{"compound": "rock-salt-structured MgO with Mg-site Be substitution (4 in 16 f.u.)", "system": "one special quasirandom structure, (111) film biaxially strained by 0%, space group P1, pseudocubic a ≤ b ≤ c", "method": "DFT (LDA)", "remark": "the same calculation in PBEsol on the r2SCAN+rVV10 structure missed its lab check; for one orientation of the dopants", "optical permittivity along a": 3.14, "optical permittivity along b": 3.15, "optical permittivity along c": 3.14}
{"compound": "r-TiO₂ (rutile phase)", "system": "P1 phase, epitaxially strained in the (101) plane to match MoO₂, axes of the ideal rutile parent cell", "method": "DFT (LDA)", "remark": "the same calculation in PBEsol on the r2SCAN+rVV10 structure missed its lab check", "optical permittivity along a": 6.44, "optical permittivity along b": 6.73, "optical permittivity along c": 8.56}
{"compound": "PbTiO₃ with the perovskite structure", "system": "(001) thin film at a biaxial misfit strain of +3%, Amm2 symmetry, a ≤ b in pseudocubic notation", "method": "DFT (LDA)", "remark": "the same calculation in PBEsol on the r2SCAN+rVV10 structure missed its lab check; functionals give different space groups", "optical permittivity along a": 7.11, "optical permittivity along b": 7.11, "optical permittivity along c": 7.60}
{"compound": "(110) SrTiO₃/SrZrO₃ perovskite SL", "system": "P21 structure at zero stress, 1 + 1 cation planes per period, a ≤ b (pseudocubic)", "method": "DFT (PBEsol)", "remark": "the same calculation in PBEsol on the r2SCAN+rVV10 structure missed its lab check", "optical permittivity along a": 5.17, "optical permittivity along b": 5.20, "optical permittivity along c": 4.84}
{"compound": "Al-doped rutile TiO₂ with 2 Al replacing Ti and 1 O vacancy per 8 formula units", "system": "lowest-energy ordering sampled, (101) thin film, 50% of the misfit with MoO₂ accommodated elastically, P1 structure, undistorted rutile axes", "method": "PBEsol on r2SCAN+rVV10 geometries", "remark": "this method missed its lab check", "optical permittivity along a": 5.29, "optical permittivity along b": 5.42, "optical permittivity along c": 6.44}
{"compound": "rutile TiO₂ with 1 Be_Ti and 2 H_i per 8-f.u. cell", "system": "most stable of the configurations tested, unstressed P1 structure, axes as in ideal rutile with a ≤ b", "method": "DFT (PBEsol)", "remark": "the same calculation in PBEsol on the r2SCAN+rVV10 structure missed its lab check; the rutile cell is partly reconstructed", "optical permittivity along a": 6.12, "optical permittivity along b": 6.12, "optical permittivity along c": 6.73}
{"compound": "r-TiO₂ (rutile phase)", "system": "(111) film strained to 50% of the lattice mismatch with RuO₂, space group C2/m, ideal rutile axes with a ≤ b", "method": "DFT (PBEsol)", "remark": "the same calculation in PBEsol on the r2SCAN+rVV10 structure missed its lab check", "optical permittivity along a": 7.26, "optical permittivity along b": 7.26, "optical permittivity along c": 8.67}
{"compound": "anatase TiO₂ supercell of 8 formula units with 2 Ti replaced by Ca and 2 O vacancies", "system": "energetically most favorable arrangement found, stress-free (P1̄), referred to the ideal anatase cell with a ≤ b", "method": "PBEsol on r2SCAN+rVV10 geometries", "remark": "this method missed its lab check; the anatase cell is probably only metastable; the anatase cell is partly reconstructed", "optical permittivity along a": 4.46, "optical permittivity along b": 4.21, "optical permittivity along c": 4.60}
{"compound": "4-formula-unit SrTiO₃ perovskite supercell with 1 Ba substituted for Sr", "system": "(110) film, 0% epitaxial strain, Pm phase, pseudocubic setting a ≤ b", "method": "DFT (PBEsol)", "remark": "the same calculation in PBEsol on the r2SCAN+rVV10 structure missed its lab check; for one orientation of the dopants", "optical permittivity along a": 6.13, "optical permittivity along b": 6.13, "optical permittivity along c": 6.18}
{"compound": "perovskite-phase SrTiO₃ with 2 niobium substituted for titanium and 1 strontium vacancy for every 8 formula units", "system": "lowest-energy configuration found, zero stress, space group P2, pseudocubic axes with a ≤ b ≤ c", "method": "PBEsol on r2SCAN+rVV10 geometries", "remark": "this method missed its lab check", "optical permittivity along a": 6.08, "optical permittivity along b": 6.11, "optical permittivity along c": 5.87}
{"compound": "perovskite-phase CaTiO₃ with 1 magnesium and 2 tantalum co-substituted for titanium in every 8 formula units", "system": "lowest-energy configuration found, zero stress, space group P1, pseudocubic axes with a ≤ b ≤ c", "method": "DFT (LDA)", "remark": "the same calculation in PBEsol on the r2SCAN+rVV10 structure missed its lab check", "optical permittivity along a": 5.58, "optical permittivity along b": 5.60, "optical permittivity along c": 5.46}
{"compound": "rutile TiO2 with 1 Al for Ti and 1 F for O in 8 formula units", "system": "lowest arrangement found, (101) film clamped to the lattice of RuO2, space group P1, the ideal rutile cell's axes", "method": "DFT (PBEsol)", "remark": "the same calculation in PBEsol on the r2SCAN+rVV10 structure missed its lab check; for one orientation of the dopants", "optical permittivity along a": 6.45, "optical permittivity along b": 6.27, "optical permittivity along c": 7.37}
{"compound": "rutile TiO₂ with 1 Ga_Ti and 1 H_i per 16-f.u. cell", "system": "most stable of the configurations tested, unstressed P1 structure, axes as in ideal rutile with a ≤ b", "method": "DFT (LDA)", "remark": "the same calculation in PBEsol on the r2SCAN+rVV10 structure missed its lab check; the rutile cell can't hold a distortion that may lower it", "optical permittivity along a": 6.92, "optical permittivity along b": 7.01, "optical permittivity along c": 8.29}
{"compound": "rutile TiO2", "system": "(100) film strained 50% of the way to the lattice of WO2, space group Pnnm, the ideal rutile cell's axes", "method": "DFT (LDA)", "remark": "the same calculation in PBEsol on the r2SCAN+rVV10 structure missed its lab check", "optical permittivity along a": 7.08, "optical permittivity along b": 7.36, "optical permittivity along c": 8.87}
{"compound": "anatase TiO2 with 1 Y for Ti and 1 Ta for Ti in 16 formula units", "system": "lowest arrangement found, stress-free, space group P1, the ideal anatase cell's axes a ≤ b", "method": "PBEsol on r2SCAN+rVV10 geometries", "remark": "this method missed its lab check", "optical permittivity along a": 6.39, "optical permittivity along b": 6.42, "optical permittivity along c": 5.87}
{"compound": "rutile TiO₂ codoped with 1 Sc_Ti and 1 Ta_Ti per 8 f.u.", "system": "most stable configuration found, cell and ions fully relaxed, Cm symmetry, ideal rutile axes (a ≤ b)", "method": "PBEsol on r2SCAN+rVV10 geometries", "remark": "this method missed its lab check; functionals give different space groups", "optical permittivity along a": 6.65, "optical permittivity along b": 6.65, "optical permittivity along c": 7.67}
{"compound": "(Ba, Ta) co-doped anatase TiO₂ (1 Ba_Ti + 2 Ta_Ti in 8 f.u.)", "system": "most favorable arrangement found, P2 symmetry, no external stress, a ≤ b in the ideal anatase frame", "method": "PBEsol on r2SCAN+rVV10 geometries", "remark": "this method missed its lab check", "optical permittivity along a": 5.45, "optical permittivity along b": 5.45, "optical permittivity along c": 5.03}
{"compound": "(Nd, Ta) co-doped anatase TiO₂ (1 Nd_Ti + 1 Ta_Ti in 8 f.u.)", "system": "most favorable arrangement found, P1 symmetry, no external stress, a ≤ b in the ideal anatase frame", "method": "PBEsol on r2SCAN+rVV10 geometries", "remark": "this method missed its lab check", "optical permittivity along a": 6.10, "optical permittivity along b": 5.98, "optical permittivity along c": 5.48}
{"compound": "anatase TiO₂ supercell of 8 formula units with 2 Ti replaced by Al and 1 O vacancy", "system": "lowest arrangement found, (101) film at +2% biaxial strain, space group P-1, the ideal anatase cell's axes", "method": "PBEsol on r2SCAN+rVV10 geometries", "remark": "this method missed its lab check; for one orientation of the dopants", "optical permittivity along a": 5.62, "optical permittivity along b": 5.50, "optical permittivity along c": 5.52}
{"compound": "rock-salt-structured MgO with Mg-site Be substitution (1 in 16 f.u.)", "system": "(111) film clamped to the lattice of NbN, space group Cm, pseudocubic axes a ≤ b ≤ c", "method": "DFT (PBEsol)", "remark": "the same calculation in PBEsol on the r2SCAN+rVV10 structure missed its lab check", "optical permittivity along a": 3.28, "optical permittivity along b": 3.29, "optical permittivity along c": 3.29}
{"compound": "8-formula-unit SrTiO₃ perovskite supercell with 4 Ca substituted for Sr", "system": "(001) layer, ε_biaxial = -1%, one quasi-random configuration, SG Pm, pseudocubic setting with a ≤ b", "method": "DFT (LDA)", "remark": "the same calculation in PBEsol on the r2SCAN+rVV10 structure missed its lab check; for one orientation of the dopants", "optical permittivity along a": 6.26, "optical permittivity along b": 6.31, "optical permittivity along c": 5.95}
{"compound": "rutile TiO2 with 2 Ga for Ti and 1 O vacancy in 8 formula units", "system": "lowest arrangement found, (101) film clamped to the lattice of IrO2, space group P1, the ideal rutile cell's axes", "method": "PBEsol on r2SCAN+rVV10 geometries", "remark": "this method missed its lab check; for one orientation of the dopants", "optical permittivity along a": 6.27, "optical permittivity along b": 6.03, "optical permittivity along c": 7.01}
{"compound": "rutile TiO₂ codoped with 1 Mg_Ti and 2 Sb_Ti per 8 f.u.", "system": "lowest-energy configuration found, zero stress, space group Imm2, ideal rutile axes a ≤ b", "method": "DFT (LDA)", "remark": "the same calculation in PBEsol on the r2SCAN+rVV10 structure missed its lab check", "optical permittivity along a": 5.66, "optical permittivity along b": 5.66, "optical permittivity along c": 6.34}
{"compound": "(Y, Sb) co-doped anatase TiO₂ (1 Y_Ti + 1 Sb_Ti in 8 f.u.)", "system": "most favorable arrangement found, P1 symmetry, no external stress, a ≤ b in the ideal anatase frame", "method": "DFT (PBEsol)", "remark": "the same calculation in PBEsol on the r2SCAN+rVV10 structure missed its lab check", "optical permittivity along a": 5.70, "optical permittivity along b": 5.77, "optical permittivity along c": 5.30}
{"compound": "Pb-doped rutile TiO₂ with 1 Pb replacing Ti and 1 O vacancy per 12 formula units", "system": "most favorable arrangement found, cell and ions relaxed, space group Pm, axes referred to ideal rutile, a ≤ b", "method": "PBEsol on r2SCAN+rVV10 geometries", "remark": "this method missed its lab check; the rutile cell is partly reconstructed; the rutile cell can't hold a distortion that may lower it", "optical permittivity along a": 6.82, "optical permittivity along b": 6.82, "optical permittivity along c": 7.85}
{"compound": "perovskite BaTiO3", "system": "(111) film at +2% biaxial strain, space group Cm, pseudocubic axes a ≤ b ≤ c", "method": "PBEsol on r2SCAN+rVV10 geometries", "remark": "this method missed its lab check", "optical permittivity along a": 5.64, "optical permittivity along b": 5.60, "optical permittivity along c": 5.60}
{"compound": "4-formula-unit SrTiO₃ perovskite supercell with 3 Ba substituted for Sr", "system": "lowest arrangement found, (001) film at +2% biaxial strain, space group Pmm2, pseudocubic axes a ≤ b", "method": "PBEsol on r2SCAN+rVV10 geometries", "remark": "this method missed its lab check; for one orientation of the dopants", "optical permittivity along a": 5.56, "optical permittivity along b": 5.56, "optical permittivity along c": 6.13}
{"compound": "rutile TiO2 with 2 Al for Ti and 1 O vacancy in 16 formula units", "system": "lowest arrangement found, stress-free, space group Fmm2, the ideal rutile cell's axes a ≤ b", "method": "DFT (LDA)", "remark": "the same calculation in PBEsol on the r2SCAN+rVV10 structure missed its lab check", "optical permittivity along a": 6.27, "optical permittivity along b": 6.27, "optical permittivity along c": 7.71}
{"compound": "TiO₂:Te (rutile, 3 Te_Ti in 8 f.u.)", "system": "one special quasirandom structure, relaxed to zero stress, C2, a ≤ b in the ideal rutile setting", "method": "DFT (PBEsol)", "remark": "the same calculation in PBEsol on the r2SCAN+rVV10 structure missed its lab check", "optical permittivity along a": 6.29, "optical permittivity along b": 6.29, "optical permittivity along c": 8.85}
{"compound": "SrSnO₃ with the perovskite structure", "system": "(110) layer biaxially strained by 0%, P1̄ space group, pseudocubic a axis no longer than b", "method": "DFT (PBEsol)", "remark": "the same calculation in PBEsol on the r2SCAN+rVV10 structure missed its lab check; functionals give different space groups", "optical permittivity along a": 4.48, "optical permittivity along b": 4.49, "optical permittivity along c": 4.49}
{"compound": "Ruddlesden-Popper Sr3Ti2O7 with 2 La for Sr and 2 Sc for Ti in 2 formula units", "system": "lowest arrangement found, stress-free, space group P-1, the ideal Ruddlesden-Popper cell's axes a ≤ b", "method": "PBEsol on r2SCAN+rVV10 geometries", "remark": "this method missed its lab check", "optical permittivity along a": 4.99, "optical permittivity along b": 5.01, "optical permittivity along c": 4.97}
{"compound": "(111) SrTiO₃/CaHfO₃ perovskite SL", "system": "2 and 2 cation planes in turn, stress-free, space group R3, pseudocubic axes a ≤ b ≤ c", "method": "DFT (PBEsol)", "remark": "the same calculation in PBEsol on the r2SCAN+rVV10 structure missed its lab check", "optical permittivity along a": 5.04, "optical permittivity along b": 5.04, "optical permittivity along c": 5.05}